Within r²SCAN, Al2S3 (R-3c) is found to have a splitting of the top two valence bands of 0.00 eV.
As₂CsInRb₂ (Ibam, orthorhombic) was studied in r2SCAN+rVV10, where its In–As nearest-neighbor distance equals 2.73 angstrom, its Rb–As nearest-neighbor distance equals 3.43 angstrom and its nearest-neighbour spacing d(Cs–Cs) equals 3.58 angstrom.
Within r²SCAN, As₃GeP₂Sc₆ (C2/m, monoclinic) is found to have a ΔE_f of -1.46 eV per atom.
AcBr₂HO (P2₁/m, monoclinic) was studied in r2SCAN+rVV10, where its hole effective mass along [010] equals 1.3 m_e, its [101] hole mass equals 1.4 m_e and its effective mass of holes at an angle of 20° to [101̄] equals 2.6 m_e.
LaScAl (P4/nmm) was studied in r²SCAN, where its abs(C_Q) for Sc equals 3.21 MHz, its highest pure quadrupole resonance frequency of scandium equals 0.687 MHz, its principal component of the electric field gradient at the aluminum site equals -1.71 ×10²¹ V/m², its η_Q(Al) equals 0.00, its abs(C_Q) for Al equals 6.07 MHz and its highest pure quadrupole resonance frequency of aluminum equals 1.82 MHz.
Br₆CsIrNi (P312, trigonal) was studied in HSE06, where its theoretical E_g^dir equals 3.27 eV and its theoretical band-gap energy (incl. SOC) equals 3.01 eV.
BaO₂Pd (Cmcm, orthorhombic) was studied in r2SCAN + SOC, where its hole-band spin splitting equals 0.00 meV, its valence-band spin-splitting coefficient α equals 0.00 eV Å, its conduction-band spin splitting Δ_c equals 0.00 meV and its conduction-band spin-splitting coefficient α equals 0.00 eV Å.
Within r2SCAN+U+rVV10, Br₈Fe₂NaTl (C2/m, monoclinic) is found to have a net magnetization of 0.00 μ_B/atom.